DFT results

At the PBE+D3(BJ) level, rutile tin dioxide (100) (9.5 Å thick) shows an EA of 6.35 eV. In the lab, SnO2 (P42/mnm) shows an electron affinity of 4.8 eV.

According to DFT (r2SCAN), a sheet of VBr3 [R-3] (2 layers) has an EA of 5.79 eV.

According to DFT-LDA, wurtzite gallium arsenide (10-10) [No. 186] (17.5 Å thick) has an EA of 4.45 eV. Experiment gives GaAs (F-43m) an electron affinity of 4.07 eV (p-type).

According to DFT (PBEsol), zinc-blende cadmium telluride (110) [No. 216] (13.9 Å thick) has an EA of 4.02 eV. Experimentally, CdTe (cubic, F-43m) has an electron affinity of 4.4 eV.